- wurtzite ZnO alloyed with Mg at 16.7% of the cation sites, (0001)-oriented film at 0% epitaxial strain, biaxial, one Zn₄₀Mg₈O₄₈ special quasirandom structure, uniform switching through the hexagonal layered (h-BN-type) phase: DFT (LDA) (remark: not checked against measurements) polarisation switching barrier 239.1 meV per formula unit, energy difference between the reversed and initial states at fixed dopant positions -0.1 meV per formula unit
- polar orthorhombic (Pca21) Hf0.5Zr0.5O2 with Al on 6.25% of the cation sites, compensating vacancies on 1.56% of the O sites and uncompensated vacancies on 3.12% of the O sites, stress-free, one quasi-random Hf15Zr15Al2O61 cell, lowest unconstrained path found for polarization reversal in 32 formula units: DFT (LDA) (remark: not checked against measurements; the saddle is unconfirmed; a path that begins at a vacancy wasn't tried) polarisation switching barrier 64.4 meV per formula unit
- Sc-doped polar orthorhombic ZrO₂ (Pca2₁) with Sc on 6.25% of cation sites and charge-compensating vacancies on 1.56% of O sites, film orientation (001), 0% biaxial strain, single quasi-random Zr₃₀Sc₂O₆₃ supercell, lowest unconstrained path located for switching 32 formula units: DFT (r2SCAN) (remark: not checked against measurements; the path passes a structure below both polar states) polarisation switching barrier 30.3 meV per formula unit
- wurtzite GaN alloyed with Sc at 8.33% of the cation sites, (0001)-oriented film at +3% epitaxial strain, biaxial, one Ga₄₄Sc₄N₄₈ special quasirandom structure, uniform switching through the hexagonal layered (h-BN-type) phase: DFT (r2SCAN) (remark: not checked against measurements) polarisation switching barrier 372.7 meV per formula unit, energy difference between the reversed and initial states at fixed dopant positions 0.0 meV per formula unit
- polar orthorhombic Hf₀.₅Zr₀.₅O₂ whose cation sites are 6.25% Al and 6.25% Sc, with 3.12% of the O sites vacant to compensate, 0 GPa, one Hf₁₄Zr₁₄Al₂Sc₂O₆₂ quasirandom supercell, spatially uniform +P to −P switching, cross-plane oxygen motion through Pbcm: DFT-PBEsol (remark: not checked against measurements; a more distorted form of the stress-free polar phase is lower) polarisation switching barrier 131.8 meV per formula unit, energy difference between the reversed and initial states at fixed dopant positions 12.5 meV per formula unit, switched charge density along c divided by two (Ps) 73.6 μC/cm2
- Ba-doped polar orthorhombic HfO₂ (Pca2₁) with Ba on 3.12% of cation sites and charge-compensating vacancies on 1.56% of O sites, (111)-oriented film at -2% epitaxial strain, biaxial, one Hf₃₁BaO₆₃ special quasirandom structure, uniform switching in which polar layers become spacers and vice versa: DFT (LDA) (remark: not checked against measurements) polarisation switching barrier 71.2 meV per formula unit, energy difference between the reversed and initial states at fixed dopant positions 46.8 meV per formula unit, switched charge density along c divided by two (Ps) 54.9 μC/cm2
- wurtzite Al0.67Sc0.33N with La on 16.7% of the cation sites, (0001) film at +2% biaxial strain, one quasi-random Al24Sc16La8N48 cell, uniform polarization reversal through the layered hexagonal structure: DFT (LDA) (remark: not checked against measurements) polarisation switching barrier 141.6 meV per formula unit, energy difference between the reversed and initial states at fixed dopant positions 7.0 meV per formula unit, switched charge density along c divided by two (Ps) 81.0 μC/cm2
- Y-doped polar orthorhombic Hf₀.₅Zr₀.₅O₂ (Pca2₁) with Y on 6.25% of cation sites and charge-compensating vacancies on 1.56% of O sites, Hf₁₅Zr₁₅Y₂O₆₃ SQS (one configuration), (001) film strained biaxially by -1%, collective polarization reversal, anions crossing the cation planes, Pbcm-mediated: r2SCAN+rVV10 (remark: not checked against measurements) polarisation switching barrier 146.8 meV per formula unit, energy difference between the reversed and initial states at fixed dopant positions 3.1 meV per formula unit, switched charge density along c divided by two (Ps) 66.2 μC/cm2
- Mg-doped polar orthorhombic ZrO₂ (Pca2₁) with Mg on 3.12% of cation sites and charge-compensating vacancies on 1.56% of O sites, film orientation (111), -3% biaxial strain, single quasi-random Zr₃₁MgO₆₃ supercell, lowest unconstrained path located for switching 32 formula units: DFT (LDA) (remark: not checked against measurements; the path passes a structure below both polar states) polarisation switching barrier 19.8 meV per formula unit
- wurtzite AlN alloyed with Gd at 16.7% of the cation sites, film orientation (0001), -3% biaxial strain, single quasi-random Al₄₀Gd₈N₄₈ supercell, lowest unconstrained path located for switching 48 formula units: HSE06 on r2SCAN+rVV10 geometries (remark: not checked against measurements) polarisation switching barrier 58.7 meV per formula unit
- calcium- and hafnium-codoped wurtzite AlN, with 25% and 25% of cation sites occupied, respectively, zero external stress, single Al₂₄Ca₁₂Hf₁₂N₄₈ SQS cell, lowest-lying free (unconstrained) switching path found, 48-f.u. cell: HSE06 on r2SCAN+rVV10 geometries (remark: not checked against measurements) polarisation switching barrier 32.3 meV per formula unit
- w-GaN with 33.3% Sc on the cation sublattice, ordered as complete columns parallel to c, stress-free conditions, Ga₃₂Sc₁₆N₄₈ computational cell, 48 formula units reversing polarization by the lowest-barrier unconstrained path located: r2SCAN+rVV10 (remark: not checked against measurements) polarisation switching barrier 92.0 meV per formula unit
- polar orthorhombic (Pca21) Hf₀.₅Zr₀.₅O₂ with Ce on 6.25% of the cation sites, (111) film, -2% biaxial strain, Hf₁₅Zr₁₅Ce₂O₆₄ SQS cell, homogeneous polarization switching via the tetragonal phase: DFT (LDA) (remark: not checked against measurements) polarisation switching barrier 45.3 meV per formula unit, energy difference between the reversed and initial states at fixed dopant positions 9.2 meV per formula unit, switched charge density along c divided by two (Ps) 57.5 μC/cm2
- polar orthorhombic ZrO₂ whose cation sites are 3.12% Y and 3.12% Sc, with 1.56% of the O sites vacant to compensate, 0 GPa, one Zr₃₀YScO₆₃ quasirandom supercell, spatially uniform +P to −P switching, cross-plane oxygen motion through Pbcm: DFT-PBEsol (remark: not checked against measurements) polarisation switching barrier 135.7 meV per formula unit, energy difference between the reversed and initial states at fixed dopant positions 2.2 meV per formula unit, switched charge density along c divided by two (Ps) 66.1 μC/cm2
- Sm-doped polar orthorhombic Hf₀.₅Zr₀.₅O₂ (Pca2₁) with Sm on 6.25% of cation sites and charge-compensating vacancies on 1.56% of O sites, zero external stress, single Hf₁₅Zr₁₅Sm₂O₆₃ SQS cell, lowest-lying free (unconstrained) switching path found, 32-f.u. cell: r2SCAN+rVV10 (remark: not checked against measurements) polarisation switching barrier 41.1 meV per formula unit
- polar orthorhombic (Pca21) Hf0.5Zr0.5O2 with Sc on 6.25% of the cation sites and compensating vacancies on 1.56% of the O sites, (111) film at +1% biaxial strain, one quasi-random Hf15Zr15Sc2O63 cell, lowest unconstrained path found for polarization reversal in 32 formula units: DFT (LDA) (remark: not checked against measurements) polarisation switching barrier 37.2 meV per formula unit